Simulation summary

an isolated pair of neutral F and Al atoms, lowest electronic state found, head-on collision, by centre-of-mass energy by scalar-relativistic CCSD(T) (remark: not checked against measurements) => r_min at 1 eV 1.193 Å, r_min at 3 eV 1.160 Å, r_min at 10 eV 1.077 Å, r_min at 30 eV 0.947 Å, r_min at 100 eV 0.746 Å, r_min at 300 eV 0.505 Å
two-atom system of uncharged Cd and Cs in free space, lowest electronic state found, head-on collision, by centre-of-mass energy by scalar-relativistic ωB97M-V (remark: not checked against measurements) => r_min at 1000 eV 0.735 Å, r_min at 3000 eV 0.530 Å
two-atom system of uncharged As and Zr in free space, lowest electronic state found, head-on collision, by centre-of-mass energy by scalar-relativistic ωB97M-V (remark: not checked against measurements) => r_min at 1000 eV 0.619 Å, r_min at 3000 eV 0.4398 Å
two-atom system of uncharged Ne and Ga in free space, lowest electronic state found, head-on collision, by centre-of-mass energy by scalar-relativistic LDA (remark: not checked against measurements) => r_min at 1 eV 1.858 Å, r_min at 3 eV 1.595 Å, r_min at 10 eV 1.319 Å, r_min at 30 eV 1.090 Å, r_min at 100 eV 0.854 Å, r_min at 300 eV 0.631 Å
two-atom system of uncharged Be and Ta in free space, lowest electronic state found, head-on collision, by centre-of-mass energy by scalar-relativistic ωB97M-V (remark: not checked against measurements) => r_min at 300 eV 0.577 Å, r_min at 1000 eV 0.3848 Å, r_min at 3000 eV 0.2461 Å
two-atom system of uncharged Br and Tc in free space, lowest electronic state found, head-on collision, by centre-of-mass energy by scalar-relativistic r2SCAN (remark: not checked against measurements) => r_min at 300 eV 0.887 Å, r_min at 1000 eV 0.636 Å, r_min at 3000 eV 0.4586 Å
two-atom system of uncharged Mg and Au in free space, lowest electronic state found, head-on collision, by centre-of-mass energy by scalar-relativistic r2SCAN (remark: not checked against measurements) => r_min at 1000 eV 0.556 Å, r_min at 3000 eV 0.3851 Å
two-atom system of uncharged Cu and Ta in free space, lowest electronic state found, head-on collision, by centre-of-mass energy by scalar-relativistic r2SCAN (remark: not checked against measurements) => r_min at 300 eV 0.856 Å, r_min at 1000 eV 0.648 Å, r_min at 3000 eV 0.4736 Å
two-atom system of uncharged H and Cd in free space, lowest electronic state found, head-on collision, by centre-of-mass energy by scalar-relativistic CCSD(T) (remark: not checked against measurements) => r_min at 1000 eV 0.197 Å, r_min at 3000 eV 0.1056 Å
two-atom system of uncharged C and Ar in free space, lowest electronic state found, head-on collision, by centre-of-mass energy by scalar-relativistic MP2 (remark: not checked against measurements) => r_min at 1000 eV 0.3134 Å, r_min at 3000 eV 0.1839 Å
an isolated pair of neutral S and Sn atoms, lowest electronic state found, head-on collision, by centre-of-mass energy by scalar-relativistic Hartree-Fock (remark: not checked against measurements) => r_min at 1 eV 1.796 Å, r_min at 3 eV 1.724 Å, r_min at 10 eV 1.573 Å, r_min at 30 eV 1.357 Å, r_min at 100 eV 1.061 Å, r_min at 300 eV 0.812 Å
free pair of neutral nickel atoms, lowest electronic state found, head-on collision, by centre-of-mass energy by scalar-relativistic MP2 (remark: not checked against measurements) => r_min at 30 eV 1.165 Å, r_min at 100 eV 0.944 Å, r_min at 300 eV 0.732 Å, r_min at 1000 eV 0.527 Å, r_min at 3000 eV 0.3771 Å
two-atom system of uncharged Li and Ca in free space, lowest electronic state found, head-on collision, by centre-of-mass energy by scalar-relativistic CCSD(T) (remark: not checked against measurements) => r_min at 1 eV 2.318 Å, r_min at 3 eV 1.809 Å, r_min at 10 eV 1.280 Å, r_min at 30 eV 0.964 Å, r_min at 100 eV 0.644 Å, r_min at 300 eV 0.4198 Å
an isolated pair of neutral Zn and Sn atoms, lowest electronic state found, head-on collision, by centre-of-mass energy by scalar-relativistic ωB97M-V (remark: not checked against measurements) => r_min at 1000 eV 0.631 Å, r_min at 3000 eV 0.4554 Å
two-atom system of uncharged Zr and Pd in free space, lowest electronic state found, head-on collision, by centre-of-mass energy by scalar-relativistic ωB97M-V (remark: not checked against measurements) => r_min at 1 eV 1.821 Å, r_min at 3 eV 1.733 Å, r_min at 10 eV 1.573 Å, r_min at 30 eV 1.377 Å, r_min at 100 eV 1.132 Å, r_min at 300 eV 0.911 Å
two-atom system of uncharged Rb and Te in free space, lowest electronic state found, head-on collision, by centre-of-mass energy by scalar-relativistic CCSD(T) (remark: not checked against measurements) => r_min at 1000 eV 0.696 Å, r_min at 3000 eV 0.4879 Å
two-atom system of uncharged Na and Rh in free space, lowest electronic state found, head-on collision, by centre-of-mass energy by scalar-relativistic PBE0 (remark: not checked against measurements) => r_min at 1000 eV 0.4947 Å, r_min at 3000 eV 0.3265 Å
an isolated pair of neutral Li and Pb atoms, lowest electronic state found, head-on collision, by centre-of-mass energy by scalar-relativistic CCSD(T) (remark: not checked against measurements) => r_min at 300 eV 0.567 Å, r_min at 1000 eV 0.3669 Å, r_min at 3000 eV 0.2283 Å
two-atom system of uncharged Ca and Ba in free space, lowest electronic state found, head-on collision, by centre-of-mass energy by scalar-relativistic Hartree-Fock (remark: not checked against measurements) => r_min at 1 eV 3.089 Å, r_min at 3 eV 2.491 Å, r_min at 10 eV 1.989 Å, r_min at 30 eV 1.592 Å, r_min at 100 eV 1.192 Å, r_min at 300 eV 0.889 Å
an isolated pair of neutral Ni and As atoms, lowest electronic state found, head-on collision, by centre-of-mass energy by scalar-relativistic LDA (remark: not checked against measurements) => r_min at 1000 eV 0.561 Å, r_min at 3000 eV 0.392 Å
two-atom system of uncharged Na and Pt in free space, lowest electronic state found, head-on collision, by centre-of-mass energy by scalar-relativistic MP2 (remark: not checked against measurements; less sure, as one determinant describes the pair poorly) => r_min at 300 eV 0.765 Å
two-atom system of uncharged Cl and Ga in free space, lowest electronic state found, head-on collision, by centre-of-mass energy by scalar-relativistic MP2 (remark: not checked against measurements) => r_min at 1000 eV 0.505 Å, r_min at 3000 eV 0.3345 Å
two-atom system of uncharged Sn and Xe in free space, lowest electronic state found, head-on collision, by centre-of-mass energy by scalar-relativistic r2SCAN (remark: not checked against measurements) => r_min at 1 eV 2.525 Å, r_min at 3 eV 2.271 Å, r_min at 10 eV 1.948 Å, r_min at 30 eV 1.633 Å, r_min at 100 eV 1.288 Å, r_min at 300 eV 1.013 Å
free pair of neutral magnesium atoms, lowest electronic state found, head-on collision, by centre-of-mass energy by scalar-relativistic r2SCAN (remark: not checked against measurements) => r_min at 1000 eV 0.3459 Å, r_min at 3000 eV 0.2116 Å
two-atom system of uncharged Cu and Cd in free space, lowest electronic state found, head-on collision, by centre-of-mass energy by scalar-relativistic Hartree-Fock (remark: not checked against measurements) => r_min at 1000 eV 0.618 Å, r_min at 3000 eV 0.447 Å
two-atom system of uncharged O and Cr in free space, lowest electronic state found, head-on collision, by centre-of-mass energy by scalar-relativistic r2SCAN (remark: not checked against measurements) => r_min at 1 eV 1.232 Å, r_min at 3 eV 1.190 Å, r_min at 10 eV 1.085 Å, r_min at 30 eV 0.926 Å, r_min at 100 eV 0.724 Å, r_min at 300 eV 0.553 Å
two-atom system of uncharged Sn and Tl in free space, lowest electronic state found, head-on collision, by centre-of-mass energy by scalar-relativistic ωB97M-V (remark: not checked against measurements) => r_min at 300 eV 1.034 Å, r_min at 1000 eV 0.773 Å, r_min at 3000 eV 0.568 Å
an isolated pair of neutral Cl and Re atoms, lowest electronic state found, head-on collision, by centre-of-mass energy by scalar-relativistic PBE0 (remark: not checked against measurements) => r_min at 300 eV 0.828 Å, r_min at 1000 eV 0.592 Å, r_min at 3000 eV 0.419 Å
an isolated pair of neutral Ti and Ir atoms, lowest electronic state found, head-on collision, by centre-of-mass energy by scalar-relativistic Hartree-Fock (remark: not checked against measurements; lacks spin-orbit coupling, which matters here) => r_min at 3 eV 1.795 Å, r_min at 10 eV 1.523 Å, r_min at 30 eV 1.304 Å, r_min at 100 eV 1.065 Å
an isolated pair of neutral Kr and Nb atoms, lowest electronic state found, head-on collision, by centre-of-mass energy by scalar-relativistic r2SCAN (remark: not checked against measurements) => r_min at 1000 eV 0.637 Å, r_min at 3000 eV 0.4577 Å
two-atom system of uncharged Na and Ni in free space, lowest electronic state found, head-on collision, by centre-of-mass energy by scalar-relativistic LDA (remark: not checked against measurements) => r_min at 1000 eV 0.4203 Å, r_min at 3000 eV 0.2772 Å
an isolated pair of neutral B and Sr atoms, lowest electronic state found, head-on collision, by centre-of-mass energy by scalar-relativistic Hartree-Fock (remark: not checked against measurements) => r_min at 1000 eV 0.3726 Å, r_min at 3000 eV 0.2244 Å